DFT results

Task: estimate the HSE06 on r²SCAN geometries result for an O atom (neighbours In at 2.11 Å (which has 4 O), In at 2.11 Å (5 O), In at 2.24 Å (5 O); 2.19 Å from the defect) at an O vacancy with one H 3.5 Å away (charge 0; as H on metal; the missing O was bonded to 2 In, 1 Ga and 1 Zn; the metals nearest to the vacant site are Zn at 1.9 Å, In at 1.9 Å, Zn at 2.7 Å, In at 2.7 Å and In at 3.5 Å) in amorphous phase of In-Ga-Zn-O with 4:1:1 cation stoichiometry (remark: a learned potential made the glass; it may ionize in a larger cell; this form is never the stable one in HSE06).
Answer: site-projected s spin magnetisation (PAW sphere) 0.007 electrons and α minus β p-electron population in the atom's PAW sphere 0.097 electrons

Task: estimate the r2SCAN meta-GGA result for interstitial H near the interface of SiO2 on Ge(001) (0.4 Å into the amorphous SiO2 from interface 2, bonded to 1 O at charge +1, bonded to 1 O at charge -1) (remark: one site in one model; one charge is only metastable; the H stays a proton, with its electrons on the stack's own atoms; the same calculation in HSE06 missed its lab check).
Answer: energy of the +1/0 charge transition level above the valence-band maximum of germanium 0.67 eV

Task: estimate the DFT (PBEsol) result for Sb at the coincidence interface of Cu(111) with bcc Ta(110) (area per solute 0.78 nm², surface cell ratio 14:10, relative rotation 10.2°, residual Ta strain 3.1% / -2.7%) (remark: the same calculation in r2SCAN missed its lab check; an idealized interface, with no sites tried inside the Ta; the conductor would break within itself first).
Answer: effect of solute on work of separation, per solute atom, Rice-Wang (positive = cohesion-enhancing, negative = embrittling), Ta-side fracture surface carrying the solute -1.71 eV

Q: What does r²SCAN on HSE06 geometries give for the Mg vacancy paired with Na on the Mg site in MgO (charge 0, spin 3/2, about Cs symmetry, nucleus: Mg with 6 O at 2.00 to 2.22 Å, 4.7 Å from the atom with the most spin)?
A: The C$_{Q}$(²⁵Mg) is 3.36 MHz and the site spin magnetisation (Voronoi-cell integration) is 0.005 electrons.

Task: estimate the PBEsol + defect scattering theory result for the Li vacancy paired with a N interstitial defect in cubic LiAl (Fd$\bar{3}$m) (remark: not checked against measurements; only metastable, as the same atoms are lower as a pair).
Answer: residual resistivity per atomic percent in the dilute limit 125 μΩ cm per at.%

Q: What does PBE0-D3(BJ)//ωB97X-D3(BJ) give for the gas-phase ion-pair formation e⁻ + W(vtms)(CO)4 → W(vtms)(CO)3⁻ (rearranged) + CO⁺ + e⁻ (vtms: vinyltrimethylsilane) (remark: not checked against measurements)?
A: The thermochemical onset at 0 K is 14.06 eV.

Q: What does r²SCAN on r²SCAN+rVV10 geometries give for a surface Co atom (bonded to 7 Si, and to Cl of the adsorbate; 0.5 Å below the adsorbate-free surface's top heavy atom; one of 2 alike) beside intact adsorbed SnCl4 on clean CoSi$_{2}$(111) with the surface stacking sequence Si/Co/Si (surface concentration Γ = 0.91 nm⁻²) (remark: partly dissociated, with a bond stretched by over 18%; at best metastable, as a reacted form is lower)?
A: The Co Bader charge (ground state) is -0.81 e and the Bader charge of Co with the core hole (hole charge included) is -0.56 e.

Task: estimate the DD-RSH-CAM result for C on Cd's site in Mg3CdTe4 (P-43m) (an ordered alloy).
Answer: nearest-neighbour C–Mg distance, charge state -2 2.19 Å and off-center displacement of C (charge state -2) 2.23 Å

Q: What does harmonic transition-state theory on rev-vdW-DF2 give for Hf(NH$_{2}$)Br$_{2}$* → HfBr$_{2}$* + NH$_{2}$* on Hf/N-terminated HfN(100) (remark: this method missed its lab check on barriers)?
A: The log10 of the forward rate coefficient in s⁻¹ at 200 °C is 2.4, the log10 of the forward rate coefficient in s⁻¹ at 300 °C is 4.3, the log10 of the forward rate coefficient in s⁻¹ at 400 °C is 5.6 and the log₁₀(k_−1/s⁻¹), reverse step, per site with θ = 1 for each reacting adsorbate, T = 300 °C is 9.1.

Q: What does HSE06 hybrid DFT give for Ti on the Al site paired with Hf on the Al site in AlN (global-minimum configuration found for each charge state) (remark: not checked against measurements)?
A: The V$_{rel}$ (q = 0) is 14.0 Å3, the dE_f/dε for biaxial strain in the (001) plane, tension positive, q = 0 is -340 meV/%, the dE_f/dε for uniaxial stress ∥ [100] (ε > 0 in tension, q = 0, min. over orientations) is -151 meV/% and the rate of change of the formation energy with uniaxial-stress tensile strain along [100], q = 0, highest value over orientations is -74 meV/%.

Q: What does ωB97M-V/SMD//B3LYP-D4 give for the first intermediate in the aqueous cleavage of the Si-O bond of Si-OH at a corner of the cage Si4O6, whose other corners bear H (a cluster model of SiO2) by acid hydrolysis with H3O⁺ (3 further explicit waters, etchant at 1 mol/L, associative path; at this point: adduct)?
A: The WBI(Si–O_leaving) is 0.78, the intrinsic atomic orbital (IAO) charge on the Si center is 1.88 e and the leaving O atom charge (IAO) is -0.89 e.

Task: estimate the r²SCAN with semicore states result for an In atom (bonded to 5 O at 2.04 to 2.22 Å) in amorphous In-Zn oxide (In:Zn = 2:1) (defect-free, quenched sample 7) (remark: such values missed their lab check, which had only other elements; a learned potential made the glass).
Answer: C_Q (e²qQ/h) of ¹¹⁵In 199 MHz

Task: estimate the transition-state theory on HSE06-D3(BJ)//r²SCAN+rVV10 result for the etch step (*Ge)GeCl3 → *GeCl + GeCl2(g) (GeCl2 leaving; once the site has reacted with 2 HCl) on Ge(111), with one H on each top Ge atom (1.25 nm² cell) (remark: r2SCAN+rVV10 missed its lab check on barriers).
Answer: lg(k/s⁻¹) for surmounting the energy barrier at 25 °C -3.6, lg(k/s⁻¹) for surmounting the energy barrier at 250 °C 3.7 and lg(k/s⁻¹) for surmounting the energy barrier at 600 °C 7.7

Task: estimate the RPBE//r²SCAN+rVV10 result for the reaction Zr(SCH3)* + CH3SH(g) → Zr(SCH3)2* + H* (on O) at a top Zr atom (originally bonded to 6 O) on adsorbate-free m-ZrO$_{2}$($\bar{1}$11) (1.33 nm² slab cell) (remark: not checked against measurements; a state may be metastable).
Answer: ΔE$_{uptake}$ of the ligand -0.15 eV

Q: What does HSE06 hybrid DFT give for a substitutional Ga atom paired with a substitutional Al atom in Si (total magnetic moment 1 μB for q = -1 and 0 μB for q = -2) (remark: the pair isn't bound at some charges)?
A: The transition level ε(2-/-) measured from the VBM is 0.96 eV and the transition level ε(2-/-) measured down from the CBM is 0.18 eV.

Task: estimate the r2SCAN meta-GGA result for a Ga atom (bonded to 4 O; 3.73 Å from the defect) at an O vacancy (charge 0; the missing O was bonded to 2 Ga and 1 Zn; nearest metals Ga at 1.5 Å, Ga at 1.7 Å, Ga at 3.5 Å, Ga at 3.6 Å and Zn at 3.6 Å) in amorphous oxide of Ga and Zn in the atomic ratio 1:1 (remark: such values missed their lab check; a learned potential made the glass; includes a lasting rearrangement of the glass).
Answer: NQCC C_Q for Ga-71 13.9 MHz and asymmetry η$_{Q}$ of the quadrupole coupling tensor 0.35

Task: estimate the r2SCAN meta-GGA result for an O atom (bonded to 1 In, 1 Ga and 1 Zn; 3.71 Å from the defect) at an O vacancy (charge 0; the missing O was bonded to 1 Ga and 2 Zn; nearest metals Ga at 1.4 Å, Zn at 1.5 Å, Zn at 2.1 Å, Zn at 3.1 Å and In at 3.5 Å) in amorphous phase of In-Ga-Zn-O with 2:1:3 cation stoichiometry (remark: such values missed their lab check; a learned potential made the glass).
Answer: ¹⁷O quadrupolar coupling constant C_Q 3.64 MHz and asymmetry η$_{Q}$ of the quadrupole coupling tensor 0.32

Q: What does r²SCAN ΔSCF on r²SCAN+rVV10 geometries give for an O atom (in C2H3O2; bonded to C, and to C of the surface; one of 2 alike) of reacted acetic acid (split into C2H3O2 (on C) and H (on C)) on bare (100) face of diamond, reconstructed 2×1 with symmetric dimers (surface concentration Γ = 0.99 nm⁻²) (remark: not checked against measurements; other products may be lower)?
A: The O 1s XPS chemical shift referenced to the O atom bonded to C in the free AcOH molecule is -0.69 eV, the initial-state component of the O 1s binding energy shift with respect to O bound to C in gaseous AcOH is 1.67 eV and the screening contribution to the O 1s binding energy shift with respect to O bound to C in gaseous AcOH is -2.36 eV.

Task: estimate the DFT (PBEsol) result for the band of the antisymmetric C-H stretch of CH3 bonded to O (2 modes per cell) at the reacting site before the step OMe* → H2C=O* + H* (earlier: OMe is adsorbed alone) on bare Ru(0001) (1.0 nm² cell) (remark: such values missed their lab check in r2SCAN+rVV10).
Answer: ω$_{harm}$ (intensity-weighted mean) 3028 cm-1

Q: What does rev-vdW-DF2 give for the band of the Mo-O stretch of O bonded to Mo (one mode per cell) at the reacting site after the step MoOCl4 → MoOCl3* + Cl* on adsorbate-free Mo(110) (1.1 nm² per periodic cell) (remark: such values missed their lab check in r2SCAN+rVV10; the product may have lower forms)?
A: The harmonic frequency ω is 913 cm-1.

Q: What does LAK ΔSCF on r²SCAN geometries give for an O atom (of a hydroxyl; neighbours Ga at 1.91 Å (which has 5 O), Ga at 1.98 Å (6 O); H at 0.968 Å; 0.97 Å from the defect) at interstitial H (charge -1; as a hydroxyl; nearest metals Ga at 2.4 Å, Ga at 2.6 Å, Ga at 2.8 Å, Ga at 2.8 Å and Ga at 2.9 Å) in amorphous form of Ga$_{2}$O$_{3}$ (remark: a learned potential made the glass; metals trap two of the electrons; without the cell's charged background, about 0.2 eV higher per unit of positive charge)?
A: The O 1s BE shift vs. mean O BE of the defect-free film is 1.36 eV.

Q: What does r2SCAN meta-GGA give for an In atom (bonded to 6 O; 3.67 Å from the defect) at an O vacancy (charge +2; the missing O was bonded to 4 In; nearest metals In at 2.1 Å, In at 2.2 Å, In at 2.2 Å, In at 2.2 Å and Ga at 3.4 Å) in amorphous oxide of In and Ga in the atomic ratio 1:1 (remark: such values missed their lab check, which had only other elements; a learned potential made the glass)?
A: The C_Q (e²qQ/h) of ¹¹⁵In is 200 MHz and the asymmetry η$_{Q}$ of the quadrupole coupling tensor is 0.48.

Q: What does DD-PBE0 on HSE06 geometries give for Sn on P's site in zinc-blende GaP (F-43m) (charge 0, spin 1/2, about C1 symmetry, nucleus: P with 4 Ga at 2.33 to 2.37 Å, 3.97 Å from the atom with the most spin)?
A: The site spin magnetisation (Voronoi-cell integration) is 0.033 electrons.

Task: estimate the PBEsol ΔSCF on r²SCAN+rVV10 geometries result for an N atom (bonded to 2 C and Si, and to La of the surface; one of 2 alike) of intact adsorbed SiMe2(NMe2)2 on bare h-La$_{2}$O$_{3}$(0001) (surface concentration Γ = 0.83 nm⁻²) (remark: its lab check passed, but had no case like this; a little less sure, as it converged slowly).
Answer: BE(N 1s) relative to E$_{vac}$ of the surface prior to adsorption (single-line experimental calibration) 402.21 eV

Q: What does HSE06 hybrid DFT give for N on the O site paired with B on the Si site in tetragonal HfSiO$_{4}$ (I4$_{1}$/amd) (charge +3, spin 1/2, about C1 symmetry, nucleus: Si with 4 O at 1.62 to 1.64 Å, 3.06 Å from the atom with the most spin) (remark: the isotropic part lacks core polarization)?
A: The ²⁹Si isotropic hyperfine coupling constant is 0.05 MHz and the anisotropic part b of the silicon-29 hyperfine interaction (where A∥ = a + 2b) is -0.47 MHz.

Q: What does rev-vdW-DF2 give for Cp/Ir(100) (slab cell with a surface area of 1.86 nm²) (remark: not checked against measurements)?
A: The integral formation energy per adsorbate at 0.5 nm⁻², CH$_{4}$(g)/H$_{2}$(g) references is 2.85 eV, the integral formation energy per adsorbate at 1.1 nm⁻², CH$_{4}$(g)/H$_{2}$(g) references is 2.90 eV, the integral formation energy per adsorbate at 1.6 nm⁻², CH$_{4}$(g)/H$_{2}$(g) references is 2.95 eV, the integral formation energy per adsorbate at 2.1 nm⁻², CH$_{4}$(g)/H$_{2}$(g) references is 2.99 eV, the integral formation energy per adsorbate at 2.7 nm⁻², CH$_{4}$(g)/H$_{2}$(g) references is 3.05 eV and the integral formation energy per adsorbate at 3.2 nm⁻², CH$_{4}$(g)/H$_{2}$(g) references is 3.55 eV.

Q: What does r²SCAN on HSE06 geometries give for S on the O site paired with Ga on the Si site in alpha-quartz SiO$_{2}$ (charge +2, spin 1/2, about C1 symmetry, nucleus: Ga with 4 O at 1.74 to 2.01 Å, part of the defect, 3.6 Å from the atom with the most spin) (remark: the isotropic part lacks core polarization; in a test radical the isotropic part was over 25% off the all-electron value)?
A: The Fermi contact term for ⁶⁹Ga is -4.20 MHz and the Ga-69 dipolar hyperfine constant A$_{dip}$ (A∥ = A$_{iso}$ + 2A_dip) is 0.62 MHz.

Q: What does HSE06 hybrid DFT give for S on the As site paired with Cu on the Ga site in GaAs (global-minimum configuration found for each charge state)?
A: The thermodynamic transition level ε(0/-1) relative to the valence band maximum at a hydrostatic volumetric strain of -1.5% is 0.230 eV, the thermodynamic transition level ε(0/-1) relative to the valence band maximum at a hydrostatic volumetric strain of +1.5% is 0.237 eV, the thermodynamic transition level 0/-1 above the valence band edge for -2% biaxial strain on (001), in the most stable defect orientation is 0.223 eV, the thermodynamic transition level 0/-1 above the valence band edge for +2% biaxial strain on (001), in the most stable defect orientation is 0.170 eV, the thermodynamic transition level (0/-1) relative to the valence band maximum, uniaxial stress along [110] giving -1% strain, energetically preferred orientation is 0.225 eV and the thermodynamic transition level (0/-1) relative to the valence band maximum, uniaxial stress along [110] giving +1% strain, energetically preferred orientation is 0.217 eV.

Task: estimate the HISS + transition-state theory with a kT/h prefactor result for an O vacancy near the interface of Si4O5N2 on Si(001) (1.3 Å into the Si from interface 2, total charge +1, reaction: Si-H-Si → Si-Si + H on a nearby anion) (remark: one path at one site in one model; the products have a lower arrangement; not checked against measurements).
Answer: log10 of the ZPE-corrected reverse rate constant in s⁻¹ at 125 °C 3.0 and log10 of the ZPE-corrected reverse rate constant in s⁻¹ at 400 °C 7.3

Task: estimate the r²SCAN on HSE06 geometries result for Au on the Sn site in rutile SnO$_{2}$ (charge 0, spin 1/2, about C2h symmetry, nucleus: O with 1 Au at 2.02 Å and 2 Sn at 2.09 Å, 2.02 Å from the atom with the most spin, mean of 2 alike).
Answer: quadrupolar coupling constant χ of oxygen-17 9.02 MHz and site spin magnetisation (Voronoi-cell integration) 0.020 electrons

Task: estimate the HSE06 hybrid DFT result for Tc on the Al site in corundum (Al$_{2}$O$_{3}$) (charge 0, spin 1, about C1 symmetry, nucleus: Al with 6 O at 1.85 to 1.99 Å, 3.53 Å from the atom with the most spin).
Answer: e²qQ/h of ²⁷Al -3.83 MHz, asymmetry of the EFG tensor 0.57, site spin magnetisation (Voronoi-cell integration) 0.004 electrons, l = 0 projected spin population in the atom's PAW sphere 0.001 electrons, net p-electron spin within the atom's projector augmented-wave sphere 0.002 electrons and d-projected spin magnetization within the atom's PAW sphere 0.001 electrons

Q: What does rev-vdW-DF2 give for a stack of α-In2Se3 (fourfold side down), α-In2Se3 (fourfold side down) and α-In2Se3 (fourfold side up) (bottom to top) in AbBcA BcCaB CbAaC stacking (stacking sequence read from the bottom up, capital letters denote anions) (remark: not checked against measurements; rough, as the gap is nearly or fully closed; sensitive to the choice of valence shells)?
A: The interlayer binding energy per interface is 17.40 meV/Å^2.